At the all-electron r²SCAN ΔSCF on r²SCAN+rVV10 geometries level, an O atom (bonded to Mo) of gaseous tetrachlorooxomolybdenum (MoOCl4) (molecule in isolation) (remark: its lab check passed, but lacked some of these elements) shows a core-level O 1s binding-energy shift (relative to O bonded to 2 H in gaseous H2O) of -0.77 eV. According to PBEsol (partly with r²SCAN force constants) + T-matrix and Boltzmann transport, Sn on the C site in 3C-carborundum (defect charge +2, spin moment 2 μ$_B$, concentration 1·10²⁰ cm⁻³, neglecting scattering by free electrons and holes) (remark: the same calculation in r2SCAN missed its lab check on dopants that give free carriers; the defect's scattering is probably a little low; leaves out scattering by the defect's spin or reorientation; rough, as its electronic state depends on the k-points) has a mean phonon-defect scattering rate from the force-constant change alone (2 THz) of 0.66 ns⁻¹, a mean phonon-defect scattering rate from the force-constant change alone (3 THz) of 4.0 ns⁻¹, a mean phonon-defect scattering rate from the force-constant change alone (4 THz) of 18 ns⁻¹, a mean phonon-defect scattering rate from the force-constant change alone (6 THz) of 300 ns⁻¹, a mean phonon-defect scattering rate from the force-constant change alone (8 THz) of 220 ns⁻¹ and a mean phonon-defect scattering rate from the force-constant change alone (12 THz) of 130 ns⁻¹. At the PBEsol level, Pb/Al(111) surface alloy with 0.25 ML Pb in the top layer (remark: the added element's arrangement is assumed) shows a work function of 3.85 eV. According to HSE06, C interstitial near the polar-face interfaces of SiO$_2$ on 4H-SiC, model 3 (5.4 Å inside 4H-SiC at interface 2 with SiO$_2$ (C face, (000-1)), bonds to 1 C plus 2 Si in the +2 charge state and to 4 Si in the -2 charge state) (remark: one site in one model; this method missed its lab check) has a transition level above valence band of amorphous SiO2 (+1/0) of 4.24 eV, a transition level below conduction band of amorphous SiO2 (+1/0) of 3.23 eV, a transition level above valence band of 4H-SiC (0/-1) of 2.67 eV, a transition level below conduction band of 4H-SiC (0/-1) of 0.47 eV, a transition level above valence band of amorphous SiO2 (0/-1) of 5.38 eV and a transition level below conduction band of amorphous SiO2 (0/-1) of 2.09 eV. According to HSE06 on r²SCAN geometries, an O atom (bonded to 3 In and 1 Zn at 2.04 to 2.26 Å) in amorphous In-Ga-Zn oxide (In:Ga:Zn = 2:1:3) (defect-free, quenched sample 7) (remark: such values missed their lab check; a learned potential made the glass) has a quadrupole coupling C_Q of ¹⁷O of 3.75 MHz. At the r²SCAN ΔSCF level, a Ga atom (neighbours O at 1.81, 1.85, 1.87 and 1.88 Å; nearest metal Ga at 2.79 Å; 3.96 Å from the defect) at an O vacancy (charge +2; the missing O was bonded to 1 In and 2 Ga; nearest metals In at 2.2 Å, Ga at 2.4 Å, Ga at 2.8 Å, Ga at 2.9 Å and Zn at 3.0 Å) in a-In–Ga–Zn–O with cation ratio In:Ga:Zn = 1:3:2 (remark: not checked against measurements; a learned potential made the glass; without the cell's charged background, about 0.2 eV higher per unit of positive charge) shows a core-level Ga 2p binding-energy shift (relative to its element's mean in the defect-free film) of 0.69 eV. At the optB88-vdW//rev-vdW-DF2 level, Mo(CH2CHCH2)Cp(CO)2 adsorbed on Mo(110) precovered with 9.1 NH per nm² (periodic surface cell of 1.75 square nanometres) (remark: the same calculation in rev-vdW-DF2 missed its lab check on clean surfaces; the layer has a lower arrangement that the search missed) shows an adsorption energy (negative if bound) of -2.70 eV. According to transition-state theory on r²SCAN+rVV10, the reaction Zn-O + NH3 → Zn-NH2 + H-O of one molecule with one Zn-O bond in amorphous-phase ZnSnO$_3$ (at one 1.96 Å bond picked for a low product, with the attacked Zn bonded to 4 O, and the leaving O to 3 Zn and 1 Sn at angles of 98°, 109° and 148° to the bond) (remark: not checked against measurements; a learned potential made the glass; other bonds change too; the search is unsure in glasses with a metal; the attacked bond doesn't fully break; includes a lasting rearrangement of the glass; no tunnelling or back reaction) has a log10 of the rate per bond in s⁻¹ (in equilibrium with the gas at 1 bar, 400 °C) of -8.1 and a log10 of the rate per bond in s⁻¹ (in equilibrium with the gas at 1 bar, 900 °C) of -2.7.